Simulation summary

[r²SCAN with a full core hole] a-InGaO (In:Ga = 1:5), random O atom, defect-free (remark: such values missed their lab check; a learned potential made the glass): center of gravity of the O K-edge absorption from 528 to 548 eV (mean of 64 sites, 1 eV broadening, energy scale calibrated to the measured ZnO peak) = 538.84 eV, normalized first moment of the O K-edge XAS over 528–548 eV (1 eV broadening, energy axis aligned to the experimental ZnO peak, lowest of 64 sites) = 538.27 eV, O K-edge XANES centroid energy (max. of 64 sites, range 528–548 eV, broadening 1 eV, calibrated to the expt. ZnO peak) = 539.71 eV, site-to-site variation (1σ) in the O K-edge XAS centroid energy across 64 sites = 0.27 eV, spectral center of mass of the oxygen K-edge XAS within 528–548 eV, after 1 eV broadening and alignment to the measured ZnO peak, mean over the 37 oxygen sites 3-fold coordinated by gallium = 538.95 eV, centre of gravity of the oxygen K-edge absorption spectrum in the range 528–548 eV (broadened by 1 eV, calibrated to the experimental ZnO peak), mean for the 21 sites with 1 In and 2 Ga nearest neighbours = 538.67 eV
[r²SCAN ΔSCF on r²SCAN+rVV10 geometries] bare monoclinic HfO2(-111), N atom (in C6H4N3; bonded to C and N, and to Hf of the surface) of reacted benzotriazole (split into C6H4N3 (on Hf) and H (on O)), coverage 0.76 per nm² (remark: its lab check passed, but had no case like this; other products may be lower): binding energy E_b of the nitrogen 1s level with respect to the vacuum level of the surface without adsorbates (calibrated to one measured line) = 404.41 eV
[r²SCAN molecular dynamics] bare Si(111), with adatoms and rest atoms (2×2), one impact of a neutral 50 eV Ar atom, incident along the normal, on a line that passes 1.28 Å from Si 1.3 Å below the top and 1.35 Å from Si 1.8 Å below the top, slab at 0 K, depths below the host's highest atom, negative above it (remark: one trajectory, not a mean): net potential-energy increase ΔE_p after 0.8 fs = -0.02 eV, net potential-energy increase ΔE_p after 5 fs = 0.10 eV, net potential-energy increase ΔE_p after 9.2 fs = 0.79 eV, net potential-energy increase ΔE_p after 13.5 fs = 3.32 eV, net potential-energy increase ΔE_p after 17.9 fs = 10.40 eV, net potential-energy increase ΔE_p after 20.9 fs = 14.89 eV
[HISS] interfacial In dangling bond backed by two As and one O, with Cl added, in Al₂O₃ on In-terminated InAs(001), depth 0.5 Å in InAs from interface 2, between its lower cation-terminated (001) face and Al₂O₃ (remark: one site in one model; shallow levels aren't counted; a lower structure may be missing; includes a wider rearrangement of the stack): charge state stable throughout the band gap of InAs = 0.00 e
[r²SCAN] PtAl (P2₁3, No. 198), freestanding 0.73-nm-thick (100)-oriented thin film, 6-atomic-layer slab, both surfaces Al/Pt-terminated and cut 0.92 Å above the next Al/Pt layer, ordered O adlayer on the top surface at 4.2 atoms/nm²: relaxed d_1,2 (top layer = 1) = 0.783 Å, relaxed d_2,3 (top layer = 1) = 1.664 Å, relaxed d_3,4 (top layer = 1) = 0.856 Å
[GGA-PBEsol] perovskite (KTaO₃)_8 containing 2 substitutional Nb at Ta positions, single SQS, zero stress, space group Cm, pseudocubic a ≤ b ≤ c (remark: the same calculation in r2SCAN+rVV10 missed its lab check; functionals disagree on how polar it is; the cell is polar, so this may be a frozen ferroelectric's response; the soft mode is very sensitive to the pseudopotentials): a-axis soft-mode frequency = 84 cm-1, soft TO mode frequency for E ∥ b = 84 cm-1, polar soft-mode frequency ω_SM along c = 77 cm-1, soft-mode fraction of the ionic dielectric constant along a = 0.53, b-axis soft-mode contribution normalized to the b-axis ionic dielectric constant = 0.53, fraction of the c-axis ionic permittivity due to the soft mode = 0.59
[r²SCAN+rVV10] LaCl₃ bulk phase (P63/m), etch reaction LaCl3(s) + 3 iPrOH(g) → La(OiPr)3(g) + 3 HCl(g): overall reaction energy per atom removed = 5.28 eV
[rev-vdW-DF2] the reaction AlI2* + CuCl* → AlClI2* + Cu* on Al/Cu-terminated θ-CuAl2(101) (remark: the saddle is only one stage's, and another may be higher; DFT didn't follow the whole path): d_TS(Cu-Cl), breaking bond = 2.43 Å, d_TS(Al-Cl), forming bond = 2.80 Å, absolute value of the transition-state imaginary frequency, frozen slab = 53 cm-1, net adsorbate charge at the transition state from Bader analysis = -1.05 e, ΔZPE‡ (forward) = -0.01 eV
[LDA] polar orthorhombic (Pca21) HfO₂ with La on 6.25% of the cation sites and compensating vacancies on 1.56% of the O sites, biaxially strained (-3%) (001) film, single Hf₃₀La₂O₆₃ SQS, coherent polarization reversal through the tetragonal structure (remark: the same calculation in r2SCAN+rVV10 missed its lab check; the tetragonal structure is distorted; real films switch at far lower fields): intrinsic switching field from the maximum slope of the energy path, forward = 22.6 MV/cm, backward intrinsic coercive field (maximum-slope estimate from the switching path) = 14.8 MV/cm
[PBEsol on rescaled r²SCAN geometries] IrO₂ (iridium(IV) oxide) (P4₂/mnm, No. 136), P at a vacancy trap on the Ir sublattice, P adjacent to 6 O, relative to the defect-free crystal and gas-phase P2, pure Ir as reservoir for the removed Ir (remark: not checked against measurements): dissolution energy neglecting zero-point vibrations = -3.10 eV, solution energy including r2SCAN zero-point energy = -3.05 eV
[HSE06] Mg₃CdTe₄ (P-43m, No. 215), Ta interstitial, ordered alloy (remark: a lower state may be missing; spin-orbit coupling matters here, and is left out; less sure for a partly filled d or f shell; a charge may not be stable; the host's gap may be too narrow; this method missed its lab check): trap level E_t − E_v (2+/3+) = 0.18 eV, trap depth E_c − E_t (2+/3+) = 2.57 eV, trap level E_t − E_v (0/+) = 2.53 eV, trap depth E_c − E_t (0/+) = 0.22 eV, trap level E_t − E_v (−/0) = 2.54 eV, trap depth E_c − E_t (−/0) = 0.21 eV
[rev-vdW-DF2] dissociation of adsorbed RhCl(CO)₂ to adsorbed RhCl(CO) and CO on the Rh(111) surface with C₂H₅ preadsorbed at a coverage of 5.0 nm⁻², lateral cell area: 1.01 nm² (remark: this method missed its lab check on clean surfaces' barriers; the saddle has no imaginary mode on a rigid slab): E_TS − E(gas-phase reactant) = -2.30 eV, change in transition-state energy from the clean surface, with both energies relative to the gas = 0.99 eV
[HSE06] baddeleyite (zirconium(IV) oxide), O-site As, 3-fold Zr-coordinated O site, mean distance 2.09 Å, total magnetic moment 0 μB for q = +1 and 1 μB for q = 0, metastable configuration for q = +1 (remark: it has rearranged away from the named sites; one charge is never the lowest (negative U); the carrier changes its orbital on the way; from an extrapolated curve; such barriers missed their lab check, and real ones can be far lower): classical electron capture barrier at charge +1 from the configuration coordinate diagram = 0.00 eV
[r²SCAN+rVV10] vitreous ZnSnO₃, reaction Sn-O + H2O → Sn-OH + H-O of one molecule with one Sn-O bond, product, typical 2.13 Å bond, attacked Sn [6 O], leaving O [1 Zn, 2 Sn, 102° and 134° to the bond] (remark: a learned potential made the glass; other bonds change too; the molecule falls apart with no barrier; the attacked bond doesn't fully break): net atomic charge on the attacked Sn (Bader) = 2.53 e, Bader effective charge of the departing O atom = -1.30 e, Bader charge on the O atom of the molecule = -1.32 e, atoms-in-molecules (AIM) net charge of the transferred hydrogen = 0.63 e
[r²SCAN+rVV10 on rev-vdW-DF2 geometries] bare Ni(111), ordered monolayer of the carboxylic acid C12H24O3 (R-COOH → RCOO* + ½ H2, R = 11-hydroxyundecyl), 4.81 molecules per nm², 1 per cell (remark: not checked against measurements; uncertain by about 0.2 μB): adsorbate-induced shift in the spin moment of the FM slab = 0.0 μB per molecule
[HSE06] rutile TiO2 (P42/mnm), Rh on Ti's site, net spin 1 μB at charge 0 and 0 μB at charge -1 (remark: depends on the cell's size; such values missed their lab check): structural relaxation energy of the q = 0 state from the atomic positions of the q = -1 state = 0.69 eV, Huang–Rhys factor for lattice relaxation after the charge-state change -1 → 0, evaluated in charge state 0 = 16, effective phonon energy at charge 0, 0/-1 configuration coordinate = 33 meV, structural relaxation energy of the q = -1 state from the atomic positions of the q = 0 state = 0.70 eV, Huang–Rhys factor for lattice relaxation after the charge-state change 0 → -1, evaluated in charge state -1 = 16, effective phonon energy at charge -1, 0/-1 configuration coordinate = 34 meV
[GGA-PBEsol] Sn-doped polar orthorhombic HfO₂ (Pca2₁) with Sn on 6.25% of cation sites, biaxially strained (0%) (111) film, single Hf₃₀Sn₂O₆₄ SQS, coherent polarization reversal through the tetragonal structure (remark: not checked against measurements): polarization reversal barrier = 75.8 meV per formula unit, total energy change on polarization reversal with the dopant configuration frozen = 0.6 meV per formula unit, P_s along c (ΔP/2) = 52.9 μC cm⁻²
[DD-PBE0 on HSE06 geometries] α-quartz GeO2 (P3121), Al on Ge's site next to a vacancy of O, charge 0, spin 1/2, about C1 symmetry, nucleus: Ge with 3 O at 1.76 to 1.78 Å, with the most spin (remark: the isotropic part lacks core polarization): isotropic hyperfine coupling A_iso of the ⁷³Ge nucleus = -660 MHz, uniaxial part (A∥ − A_iso)/2 of the Ge-73 hyperfine tensor = -23.1 MHz
[PBE0-D3(BJ) on r²SCAN+rVV10 geometries] vitreous TiSi₂O₆, reaction Si-O + NH3 → Si-NH2 + H-O of one molecule with one Si-O bond, lowest among the bonds of this kind examined (remark: the same calculation in r2SCAN+rVV10 missed its lab check on reaction energies; a learned potential made the glass; the search is unsure in glasses with a metal; includes a lasting rearrangement of the glass): Δ_rE relative to the infinitely separated molecule and glass, negative if exoergic = -0.81 eV
[rev-vdW-DF2] OH-terminated amorphous SiO₂ (4.1 OH nm⁻²), band of the C-C stretch of CH2 bonded to C and Si (mixed with the C-C stretch of CH3 bonded to C; rock of CH3 bonded to C; one mode per cell) at the reacting site after the step O-H* + O-Si(nPr)Cl2* → (O)2Si(nPr)Cl* + HCl (earlier: Si(nPr)Cl3 binds at O-H and loses Cl as HCl), A_cell = 1.5 nm² (remark: one small patch, and a learned potential made the glass; the product may have lower forms): avg. bond length (stretching bonds) = 1.539 Å
[r²SCAN molecular dynamics] clean Al(111) surface after addition of 3.6 Br/nm², recoil ejection of AlBr from the surface, collective kick of the AlBr unit (shared ligands in) along the surface normal, outward, 9 Al–Al and 1 Br–Al bonds to the surface, Al at −2.66 Å relative to the highest atom, 0.83 nm² cell, 0 K, one 3.212 eV trajectory: normal component of the AlBr kinetic energy after 260.97 fs = 0.14 eV, normal component of the AlBr kinetic energy after 373.94 fs = 0.10 eV
[ωB97X-D3(BJ)] transition state of the gas-phase ligand exchange Ir(acac)(cod) + AlCl3 → Ir(cod)Cl + Al(acac)Cl2, singlet path, step 1 of 2; acac: acetylacetonate, cod: 1,5-cyclooctadiene: Al–O distance (bond formed in the reaction) = 2.20 Å, Mayer bond order of the new Al–O bond made by the reaction = 0.37
[RPBE//r²SCAN+rVV10] initially bare tetragonal SrTiO3(001), TiO2-ended, after replacing 14.9 O per nm² by S, reaction O(surface) + H2S(g) → S(surface) + H2O(g), A = 1.21 nm² per surface cell (remark: not checked against measurements; a rebuilt layer, which a real surface needn't reach): coverage-averaged reaction energy, 0 → this coverage = 0.08 eV, coverage-averaged reaction energy, 9.9 nm⁻² → this coverage = 0.20 eV
[HSE06] Si₂N₂O (disilicon dinitride oxide) (Cmc2₁, No. 36), Si-site Ti, spin state with total moment 0 μB for defect charge 0 and 1 μB for defect charge -1 (remark: such barriers missed their lab check, and real ones can be far lower): classical electron capture barrier at charge 0 from the configuration coordinate diagram = 0.52 eV, activation barrier for capture of an electron at charge 0, Marcus model = 0.46 eV
[HISS] N vacancy with added 2 H near the interface of pseudomorphic Al0.25Ga0.75N on GaN(0001), Al₀.₂₅Ga₀.₇₅N/GaN interface 1, gallium-polar (0001) orientation of the GaN, 1.6 Å into the GaN (remark: one site in one model; the same calculation in HSE06 missed its lab check): energy of the +1/-1 transition level relative to the valence-band edge of GaN = 3.81 eV
[rev-vdW-DF2] the reaction ZrF4* → ZrF3* + F* on Al-terminated D023-ZrAl3(110) (remark: this method puts whole depositions too far uphill): reaction energy at infinite separation of the adsorbed species = 0.73 eV
[r²SCAN] amorphous mixed oxide of indium, gallium and zinc in the atomic proportions 1:1:4, O atom (bonded to 1 In, 1 Ga and 1 Zn; 3.42 Å from the defect) at interstitial H (charge -1; as a hydroxyl; nearest metals Zn at 2.4 Å, Ga at 2.6 Å, Zn at 2.6 Å, Ga at 2.7 Å and Zn at 2.8 Å) (remark: not checked against measurements; a learned potential made the glass; the structure isn't a minimum in HSE06; it may ionize in a larger cell; metals trap two of the electrons, and in HSE06 such forms are almost never as stable as charge +1; includes a lasting rearrangement of the glass; without the cell's charged background, about 0.2 eV higher per unit of positive charge; with the core hole its sign may differ): initial-state chemical shift of the O 1s binding energy from its mean in the defect-free film = 0.04 eV, change in the atom's initial-state O 1s binding energy on introducing the defect = -0.29 eV
[LDA on r²SCAN+rVV10 geometries] 180° domain wall on (010) in polar orthorhombic (Pca21) Hf₀.₉₄₄Y₀.₀₂₈Nb₀.₀₂₈O₂, tetragonal distortion of equal sign in both domains, polar layers at the same height, 1 random configuration, cell size 216 sites (remark: not checked against measurements): E_DW = 480 mJ/m²
[r²SCAN] cubic BN (F-43m) with C on 3.12% of the B sites (2.7×10²¹ cm⁻³), periodic array of neutral dopants, at the undoped r2SCAN lattice, site symmetry 3m, no spin-orbit coupling (remark: not checked against measurements): calculated mean energy of the majority-spin in-gap impurity band above the valence band maximum = 3.36 eV, calculated in-gap impurity band minimum above the VBM (majority spin) = 3.02 eV, calculated E_top − E_VBM of the majority-spin in-gap impurity band = 3.48 eV, occupancy of the majority-spin in-gap impurity band = 100 %, C-projected weight of the in-gap impurity band (majority spin) = 45 %, contribution from the neighbours of C to the impurity band in the band gap (majority spin) = 32 %
[HSE06] AlN (aluminium nitride), N-site C paired with Al-site Zr, charge +1, spin 1/2, about C3v symmetry, nucleus: Al with 4 N at 1.88 to 1.96 Å, 7.04 Å from the atom with the most spin (remark: the isotropic part lacks core polarization): isotropic component of the aluminum-27 hyperfine interaction = 0.74 MHz, ²⁷Al anisotropic hyperfine constant b (A∥ = a + 2b) = 0.39 MHz
[rev-vdW-DF2] HCOOH(a) → HCOO(a) + H(a) on the Pt(111) facet: d_TS(O-H), breaking bond = 1.70 Å, absolute value of the transition-state imaginary frequency, frozen slab = 279 cm-1, net adsorbate charge at the transition state from Bader analysis = -0.27 e, ΔZPE‡ (forward) = -0.13 eV
[transition-state theory with Eckart tunneling on r²SCAN-D4//ωB97X-D3(BJ)] gas-phase formation of PH₂SiH₂I and HI from SiH₂I₂ and PH₃ by protonolysis (remark: the same calculation in ωB97M-V missed its lab check on rates): base-10 logarithm of the limiting high-pressure rate constant k_∞ in cm³ molecule⁻¹ s⁻¹ at 100 °C = -25.0, base-10 logarithm of the limiting high-pressure rate constant k_∞ in cm³ molecule⁻¹ s⁻¹ at 200 °C = -22.5, base-10 logarithm of the limiting high-pressure rate constant k_∞ in cm³ molecule⁻¹ s⁻¹ at 300 °C = -20.9, base-10 logarithm of the limiting high-pressure rate constant k_∞ in cm³ molecule⁻¹ s⁻¹ at 400 °C = -19.7